Simulation summary

According to r²SCAN+rVV10, the reaction O-H* + Ni(EtCp)2 → O-Ni(EtCp)* + EtCpH (first ligand exchange) on α-cristobalite SiO$_{2}$(101) with 4.9 single Si-OH groups per nm² (in-plane supercell area 1.63 nm²) has a ZPE shift of the forward reaction barrier, from the adsorbed state of -0.12 eV, a zero-point vibrational energy (ZPVE) correction to the TS energy, relative to the separated reactants of -0.12 eV, a ZPE correction to the adsorption energy of the unreacted adsorbed state of 0.00 eV and a ZPE(separated products) − ZPE(separated reactants) of -0.01 eV.
At the r²SCAN+rVV10 level, the etch step (*Ge)(*GeH)GeBr2 → the surface without it + GeBr2(g) (GeBr2 leaving; once the site has reacted with 1 HBr) on Ge(110), with one H on each top Ge atom (1.36 nm² cell) shows a ΔZPE‡ of -0.06 eV and a ΔE$_{ZPE}$ to the separated products of -0.04 eV.
According to r²SCAN+rVV10, the reaction GeH3SiH3(g) + H* → GeH3* + SiH4(g) (exchange with a surface group; the two bonds swap partners) at a surface Sn atom next to Ge on Ge(001)-(2×1):H (in-plane supercell area 2.56 nm²) has a ZPE shift of the forward reaction barrier, from the adsorbed state of -0.06 eV, a zero-point vibrational energy (ZPVE) correction to the TS energy, relative to the separated reactants of -0.03 eV and a ZPE correction to the adsorption energy of the unreacted adsorbed state of 0.03 eV.
According to r²SCAN+rVV10, the etch step (*N)SiF3 + HF(g) + NH3(g) → *NH + NH3(g) + SiF4(g) (HF breaking the last Si-N back bond, with NH3 as the proton's relay; once the site has reacted with 2 HF; the site also has a dative bond to *NH2) on β-Si3N4(10-10) with 4.5 NH2 and 4.5 NH per nm² (1.32 nm² cell) has a zero-point energy term ΔZPE in the reaction barrier from the adsorbed state of 0.00 eV, a zero-point vibrational energy (ZPVE) contribution to the transition state energy relative to isolated reactants of 0.14 eV, a ZPE contribution to E$_{coads}$ of both molecules before reaction of 0.14 eV and a ΔE$_{ZPE}$ (separated reactants → separated products) of 0.04 eV.
At the r²SCAN+rVV10 level, the reaction OH* + H2S → SH* + H2O (surface group's replacement) on hydroxylated cubic bixbyite In$_{2}$O$_{3}$(111) with 3.4 bridging OH groups per nm² (in-plane supercell area 1.78 nm²) (remark: the saddle may be that of another motion) shows a ΔZPE of the activation barrier (from an intermediate) of 0.03 eV and a zero-point vibrational energy (ZPVE) correction to the TS energy, relative to the separated reactants of 0.06 eV.
At the r²SCAN+rVV10 level, the etch step *ZrBr2 + HBr(g) → *ZrBr2-Br + H (on 1 O), where Br is shared with Zr (HBr splitting its H-Br bond; once the site has reacted with 2 HBr) on bare monoclinic ZrO2(001) (1.07 nm² cell) (remark: the molecule first splits at other atoms; the saddle may be that of another motion; the surface is metastable, as it has a lower form) shows a zero-point energy term ΔZPE in the reaction barrier from the adsorbed state of 0.12 eV and a zero-point vibrational energy (ZPVE) contribution to the transition state energy relative to isolated reactants of 0.15 eV.
At the r²SCAN+rVV10 level, the reaction AsH2* + H* → AsH* + H2(g) (elimination from an adsorbed fragment; the group's H leaves with the other site's H) at two bonded surface atoms (Ga-AsH2 and Sb-H) on otherwise clean GaSb(110) (1.58 nm² cell) shows a zero-point vibrational energy correction to the barrier height of -0.05 eV.
According to r²SCAN+rVV10, the reaction O-H* + TiCl4 → O-TiCl3* + HCl (first ligand exchange) on chlorinated α-Al2O3(0001), with 5.1 terminal Cl and 5.1 bridging OH per nm² (1.37 nm² cell) has a vibrational zero-point contribution to the energy barrier from the adsorbed state of -0.15 eV, a ZPE contribution to the barrier height measured from the separated reactants of -0.14 eV, a ZPE correction to the pre-reaction adsorption energy of 0.01 eV and a ZPE contribution to ΔE$_{rxn}$ (separated products relative to separated reactants) of -0.15 eV.
According to r²SCAN+rVV10, the reaction PH3(g) → PH2* + H* (dissociative adsorption; PH2 goes to the Ga atom and H to the As atom) at two bonded surface atoms (bare Ga and bare As) on clean GaAs(110) surface under +3.0% in-plane strain (in-plane supercell area 1.44 nm²) has a ZPE shift of the forward reaction barrier, from the adsorbed state of -0.11 eV, a zero-point vibrational energy (ZPVE) correction to the TS energy, relative to the separated reactants of -0.04 eV, a ZPE correction to the adsorption energy of the unreacted adsorbed state of 0.07 eV and a zero-point correction to ΔE$_{rxn}$, from the separated reactants to the product of 0.03 eV.
According to r²SCAN+rVV10, the etch step (*Si)2SiF2 + Br2(g) → (*Si)SiBrF2 + *SiBr (Br2 breaking the Si-Si back bond; once the site has reacted with 1 F2) on F/Si(111) at a coverage of one F on every top-layer Si atom (A$_{cell}$ = 1.15 nm²) (remark: an adsorbed atom starts beneath the surface) has a zero-point energy term ΔZPE in the reaction barrier from the adsorbed state of -0.01 eV, a zero-point vibrational energy (ZPVE) contribution to the transition state energy relative to isolated reactants of 0.00 eV and a zero-point energy correction to the adsorption energy prior to reaction of 0.01 eV.
At the r²SCAN+rVV10 level, the reaction Zn(C2H5)2(g) → ZnC2H5* + C2H5* (dissociative adsorption; ZnC2H5 goes to the P atom and C2H5 to the In atom) at two bonded surface atoms (bare In and bare P) on clean InP(110) (1.47 nm² cell) shows a vibrational zero-point contribution to the energy barrier from the adsorbed state of -0.02 eV, a ZPE contribution to the barrier height measured from the separated reactants of -0.02 eV, a ZPE correction to the pre-reaction adsorption energy of 0.00 eV and a zero-point-energy change from the separated reactants to the product of 0.02 eV.